When the (10-10) surface of Y3Ir2NiAl3 [P-62m] (12.0 Å film) is calculated with DFT-HSE06, the calculated E_gap is 0.00 eV.
When the point defect O_N (site 2 of 4) in ScYN₂ [P2/m, #10] (1 of 12 replaced) is calculated with r2SCAN+rVV10, the calculated widest DOS gap near the Fermi level E_F is 0.503 eV and the calculated energy gap between occupied and unoccupied states is 0.000 eV.
When the point defect Y_V in lutetium orthovanadate (LuVO₄) [C2/c, #15] (1 of 4 replaced) is calculated with AM05, the net spin magnetization integrated over the cell is 2 μ_B and the largest single-site spin moment (m_max) is 0.480 μ_B.
When CdCs₂GeTe₄ [I4̄2m, #121] is calculated with DFT-PBEsol, the second-order elastic constant C13 is 7.47 GPa, the second-order elastic constant C33 is 48.45 GPa, the second-order elastic constant C44 is 5.25 GPa, the isotropic Poisson ratio (VRH) is 0.311, the longitudinal sound velocity v_l (polycrystalline) is 2.235 km s⁻¹ and the polycrystalline transverse sound velocity is 1.172 km s⁻¹.
When the (11-20) surface of Ag4CuIn [P3m1] (8.8 Å film) is calculated with AM05 (remark: doubtful), the DOS near E_F (about ±0.2 eV) is 0.409 states/eV per atom.
When perovskite CrInO₃(001) surface (10.3 Å thick film) is calculated with PBEsol+DMFT (remark: not the ground state), the highest long-lived on-site d-electron moment in the paramagnetic (PM) phase is 2.909 μ_B and the max. instantaneous d moment is 3.046 μ_B.
We ran r2SCAN+SOC on the (10-10) surface of Mg4Rh2PtAu [R-3m] (5.1 Å film) (remark: doubtful: it includes the strain energy of another functional's geometry) and found that its surface energy is 1.73 J m-2.
When Lu substituting for Ta in wolframite-type GaTaO4 [P2/c] (1 in 8) is calculated with r2SCAN50, the calculated energy gap between occupied and unoccupied states is 6.139 eV, the net spin magnetization integrated over the cell is 2 μ_B and the largest single-site spin moment (m_max) is 0.828 μ_B.